## Al3GaIn2P4Sb2 (#8)
r2SCAN results
Ga–neighbour distance averaged over the 4 closest atoms: 2.504 angstrom
Al–neighbour distance averaged over the 4 closest atoms: 2.489 angstrom

## AlAsGaIn2Sb3 (#8)
r2SCAN results
Ga–neighbour distance averaged over the 4 closest atoms: 2.612 angstrom
In–neighbour distance averaged over the 4 closest atoms: 2.781 angstrom

## alpha-Ga4GeO8 (C2/m)
r2SCAN results
Ga–neighbour distance averaged over the 4 closest atoms: 1.897 angstrom

## cesium rubidium gallium sulfide CsRbGa2S4 (#5)
r2SCAN results
Ga–neighbour distance averaged over the 4 closest atoms: 2.288 angstrom